With r2SCAN+rVV10, we obtain for amorphous aluminum magnesium silicon boron oxide (Al0.54Mg0.24Si0.17B0.05O1.465) (remark: a learned potential made the glass; this method failed its lab check; its conductivities tend to be low) an Allen–Feldman thermal conductivity κAF at T = 100 K of 0.526 W m⁻¹ K⁻¹, an Allen–Feldman thermal conductivity κAF at T = 150 K of 0.807 W m⁻¹ K⁻¹, an Allen–Feldman thermal conductivity κAF at T = 200 K of 1.01 W m⁻¹ K⁻¹, an Allen–Feldman thermal conductivity κAF at T = 250 K of 1.16 W m⁻¹ K⁻¹, an Allen–Feldman thermal conductivity κAF at T = 400 K of 1.40 W m⁻¹ K⁻¹ and an Allen–Feldman thermal conductivity κAF at T = 500 K of 1.48 W m⁻¹ K⁻¹.
Calculations on amorphous hafnium aluminum tantalum oxide (Hf0.46Al0.29Ta0.25O1.98) with r2SCAN+rVV10 (remark: a learned potential made the glass; this method failed its lab check; its conductivities tend to be low) yield an Allen–Feldman thermal conductivity κAF at T = 100 K of 0.368 W m⁻¹ K⁻¹, an Allen–Feldman thermal conductivity κAF at T = 150 K of 0.519 W m⁻¹ K⁻¹, an Allen–Feldman thermal conductivity κAF at T = 200 K of 0.638 W m⁻¹ K⁻¹, an Allen–Feldman thermal conductivity κAF at T = 250 K of 0.729 W m⁻¹ K⁻¹, an Allen–Feldman thermal conductivity κAF at T = 400 K of 0.884 W m⁻¹ K⁻¹ and an Allen–Feldman thermal conductivity κAF at T = 500 K of 0.935 W m⁻¹ K⁻¹.
With r2SCAN+rVV10, we obtain for amorphous aluminum silicon yttrium oxide (Al0.57Si0.36Y0.07O1.68) (remark: a learned potential made the glass; this method failed its lab check; its conductivities tend to be low) an Allen–Feldman thermal conductivity κAF at T = 100 K of 0.466 W m⁻¹ K⁻¹, an Allen–Feldman thermal conductivity κAF at T = 150 K of 0.689 W m⁻¹ K⁻¹, an Allen–Feldman thermal conductivity κAF at T = 200 K of 0.852 W m⁻¹ K⁻¹, an Allen–Feldman thermal conductivity κAF at T = 250 K of 0.970 W m⁻¹ K⁻¹, an Allen–Feldman thermal conductivity κAF at T = 400 K of 1.17 W m⁻¹ K⁻¹ and an Allen–Feldman thermal conductivity κAF at T = 500 K of 1.24 W m⁻¹ K⁻¹.
With r2SCAN+rVV10, we obtain for a-IGTO (Ga:Sn:In = 40:40:20) (remark: a learned potential made the glass; this method failed its lab check; its conductivities tend to be low) an Allen–Feldman thermal conductivity κAF at T = 100 K of 0.454 W m⁻¹ K⁻¹, an Allen–Feldman thermal conductivity κAF at T = 150 K of 0.608 W m⁻¹ K⁻¹, an Allen–Feldman thermal conductivity κAF at T = 200 K of 0.714 W m⁻¹ K⁻¹, an Allen–Feldman thermal conductivity κAF at T = 250 K of 0.788 W m⁻¹ K⁻¹, an Allen–Feldman thermal conductivity κAF at T = 400 K of 0.904 W m⁻¹ K⁻¹ and an Allen–Feldman thermal conductivity κAF at T = 500 K of 0.939 W m⁻¹ K⁻¹.
With r2SCAN+rVV10, we obtain for a-Hf–Zr–La–O–N (13.8 at.% Hf, 12.8 at.% Zr, 8.9 at.% La, 60.7 at.% O and 3.9 at.% N) (remark: a learned potential made the glass; this method failed its lab check; its conductivities tend to be low) an Allen–Feldman thermal conductivity κAF at T = 600 K of 0.922 W m⁻¹ K⁻¹.
Calculations on a-ZTO (Zn:Sn = 78:22) with r2SCAN+rVV10 (remark: a learned potential made the glass; this method failed its lab check; its conductivities tend to be low) yield an Allen–Feldman thermal conductivity κAF at T = 600 K of 0.919 W m⁻¹ K⁻¹.
With r2SCAN+rVV10, we obtain for a-Si-Sr-O (cation ratio Si:Sr = 91:9) (remark: a learned potential made the glass; this method failed its lab check; its conductivities tend to be low) an Allen–Feldman thermal conductivity κAF at T = 100 K of 0.423 W m⁻¹ K⁻¹, an Allen–Feldman thermal conductivity κAF at T = 150 K of 0.585 W m⁻¹ K⁻¹, an Allen–Feldman thermal conductivity κAF at T = 200 K of 0.699 W m⁻¹ K⁻¹, an Allen–Feldman thermal conductivity κAF at T = 250 K of 0.782 W m⁻¹ K⁻¹, an Allen–Feldman thermal conductivity κAF at T = 400 K of 0.934 W m⁻¹ K⁻¹ and an Allen–Feldman thermal conductivity κAF at T = 500 K of 0.990 W m⁻¹ K⁻¹.
Calculations on a-SiAlSrON (19.3 at.% Si, 13.5 at.% Al, 5.8 at.% Sr, 54.6 at.% O and 6.7 at.% N) with r2SCAN+rVV10 (remark: a learned potential made the glass; this method failed its lab check; its conductivities tend to be low) yield an Allen–Feldman thermal conductivity κAF at T = 100 K of 0.401 W m⁻¹ K⁻¹, an Allen–Feldman thermal conductivity κAF at T = 150 K of 0.574 W m⁻¹ K⁻¹, an Allen–Feldman thermal conductivity κAF at T = 200 K of 0.699 W m⁻¹ K⁻¹, an Allen–Feldman thermal conductivity κAF at T = 250 K of 0.790 W m⁻¹ K⁻¹, an Allen–Feldman thermal conductivity κAF at T = 400 K of 0.948 W m⁻¹ K⁻¹ and an Allen–Feldman thermal conductivity κAF at T = 500 K of 1.00 W m⁻¹ K⁻¹.
With r2SCAN+rVV10, we obtain for a-SiAlON (33.9 at.% Si, 4.2 at.% Al, 37.8 at.% O and 24.2 at.% N) (remark: a learned potential made the glass; this method failed its lab check; its conductivities tend to be low) an Allen–Feldman thermal conductivity κAF at T = 600 K of 1.42 W m⁻¹ K⁻¹.
Calculations on amorphous aluminum barium silicon zirconium oxide (Al0.54Ba0.25Si0.16Zr0.05O1.48) with r2SCAN+rVV10 (remark: a learned potential made the glass; this method failed its lab check; its conductivities tend to be low) yield an Allen–Feldman thermal conductivity κAF at T = 600 K of 0.811 W m⁻¹ K⁻¹.
With r2SCAN+rVV10, we obtain for amorphous Al67La33 oxynitride with 38% N (remark: a learned potential made the glass; this method failed its lab check; its conductivities tend to be low) an Allen–Feldman thermal conductivity κAF at T = 600 K of 1.03 W m⁻¹ K⁻¹.
With r2SCAN+rVV10, we obtain for amorphous tantalum aluminum oxide (Ta0.51Al0.49O2.01) (remark: a learned potential made the glass; this method failed its lab check; its conductivities tend to be low) an Allen–Feldman thermal conductivity κAF at T = 100 K of 0.348 W m⁻¹ K⁻¹, an Allen–Feldman thermal conductivity κAF at T = 150 K of 0.492 W m⁻¹ K⁻¹, an Allen–Feldman thermal conductivity κAF at T = 200 K of 0.599 W m⁻¹ K⁻¹, an Allen–Feldman thermal conductivity κAF at T = 250 K of 0.680 W m⁻¹ K⁻¹, an Allen–Feldman thermal conductivity κAF at T = 400 K of 0.822 W m⁻¹ K⁻¹ and an Allen–Feldman thermal conductivity κAF at T = 500 K of 0.871 W m⁻¹ K⁻¹.
Calculations on amorphous Ga65In27Zn8 oxide with r2SCAN+rVV10 (remark: a learned potential made the glass; this method failed its lab check; its conductivities tend to be low) yield an Allen–Feldman thermal conductivity κAF at T = 100 K of 0.470 W m⁻¹ K⁻¹, an Allen–Feldman thermal conductivity κAF at T = 150 K of 0.620 W m⁻¹ K⁻¹, an Allen–Feldman thermal conductivity κAF at T = 200 K of 0.721 W m⁻¹ K⁻¹, an Allen–Feldman thermal conductivity κAF at T = 250 K of 0.790 W m⁻¹ K⁻¹, an Allen–Feldman thermal conductivity κAF at T = 400 K of 0.898 W m⁻¹ K⁻¹ and an Allen–Feldman thermal conductivity κAF at T = 500 K of 0.930 W m⁻¹ K⁻¹.
With r2SCAN+rVV10, we obtain for amorphous titanium hafnium lutetium oxide (Ti0.62Hf0.24Lu0.14O1.93) (remark: a learned potential made the glass; this method failed its lab check; its conductivities tend to be low) an Allen–Feldman thermal conductivity κAF at T = 600 K of 1.16 W m⁻¹ K⁻¹.
With r2SCAN+rVV10, we obtain for a-Se-As (46 at.% As, balance Se) (remark: a learned potential made the glass; this method failed its lab check; its conductivities tend to be low) an Allen–Feldman thermal conductivity κAF at T = 600 K of 0.160 W m⁻¹ K⁻¹.
Calculations on a-In14.6Zn14.6Ge11.4O59.3 with r2SCAN+rVV10 (remark: a learned potential made the glass; this method failed its lab check; its conductivities tend to be low) yield an Allen–Feldman thermal conductivity κAF at T = 600 K of 0.805 W m⁻¹ K⁻¹.
Calculations on a-IGZO (Zn:Ga:In = 38:35:27) with r2SCAN+rVV10 (remark: a learned potential made the glass; this method failed its lab check; its conductivities tend to be low) yield an Allen–Feldman thermal conductivity κAF at T = 100 K of 0.452 W m⁻¹ K⁻¹, an Allen–Feldman thermal conductivity κAF at T = 150 K of 0.584 W m⁻¹ K⁻¹, an Allen–Feldman thermal conductivity κAF at T = 200 K of 0.672 W m⁻¹ K⁻¹, an Allen–Feldman thermal conductivity κAF at T = 250 K of 0.731 W m⁻¹ K⁻¹, an Allen–Feldman thermal conductivity κAF at T = 400 K of 0.822 W m⁻¹ K⁻¹ and an Allen–Feldman thermal conductivity κAF at T = 500 K of 0.848 W m⁻¹ K⁻¹.
Calculations on amorphous Hf50Si23Lu16Al11 oxide with r2SCAN+rVV10 (remark: a learned potential made the glass; this method failed its lab check; its conductivities tend to be low) yield an Allen–Feldman thermal conductivity κAF at T = 100 K of 0.324 W m⁻¹ K⁻¹, an Allen–Feldman thermal conductivity κAF at T = 150 K of 0.442 W m⁻¹ K⁻¹, an Allen–Feldman thermal conductivity κAF at T = 200 K of 0.533 W m⁻¹ K⁻¹, an Allen–Feldman thermal conductivity κAF at T = 250 K of 0.601 W m⁻¹ K⁻¹, an Allen–Feldman thermal conductivity κAF at T = 400 K of 0.716 W m⁻¹ K⁻¹ and an Allen–Feldman thermal conductivity κAF at T = 500 K of 0.753 W m⁻¹ K⁻¹.
Calculations on a-C:H (19 at.% H, density 2.482 g/cm³) with r2SCAN+rVV10 (remark: a learned potential made the glass; this method failed its lab check; its conductivities tend to be low) yield an Allen–Feldman thermal conductivity κAF at T = 600 K of 2.58 W m⁻¹ K⁻¹.
Calculations on amorphous tantalum strontium zirconium silicon oxide (Ta0.59Sr0.18Zr0.18Si0.05O2.115) with r2SCAN+rVV10 (remark: a learned potential made the glass; this method failed its lab check; its conductivities tend to be low) yield an Allen–Feldman thermal conductivity κAF at T = 100 K of 0.348 W m⁻¹ K⁻¹, an Allen–Feldman thermal conductivity κAF at T = 150 K of 0.466 W m⁻¹ K⁻¹, an Allen–Feldman thermal conductivity κAF at T = 200 K of 0.552 W m⁻¹ K⁻¹, an Allen–Feldman thermal conductivity κAF at T = 250 K of 0.614 W m⁻¹ K⁻¹, an Allen–Feldman thermal conductivity κAF at T = 400 K of 0.719 W m⁻¹ K⁻¹ and an Allen–Feldman thermal conductivity κAF at T = 500 K of 0.753 W m⁻¹ K⁻¹.
Calculations on a-Se-As-Ge-P (18 at.% As, 16 at.% Ge and 7 at.% P, balance Se) with r2SCAN+rVV10 (remark: a learned potential made the glass; this method failed its lab check; its conductivities tend to be low) yield an Allen–Feldman thermal conductivity κAF at T = 600 K of 0.148 W m⁻¹ K⁻¹.
Calculations on amorphous silicon yttrium aluminum boron oxide (Si0.43Y0.26Al0.24B0.07O1.715) with r2SCAN+rVV10 (remark: a learned potential made the glass; this method failed its lab check; its conductivities tend to be low) yield an Allen–Feldman thermal conductivity κAF at T = 600 K of 0.961 W m⁻¹ K⁻¹.
With r2SCAN+rVV10, we obtain for amorphous Si56Mg32Al12 oxide (remark: a learned potential made the glass; this method failed its lab check; its conductivities tend to be low) an Allen–Feldman thermal conductivity κAF at T = 600 K of 1.24 W m⁻¹ K⁻¹.
With r2SCAN+rVV10, we obtain for amorphous In53Ga21Zn16Sn10 oxide (remark: a learned potential made the glass; this method failed its lab check; its conductivities tend to be low) an Allen–Feldman thermal conductivity κAF at T = 600 K of 0.905 W m⁻¹ K⁻¹.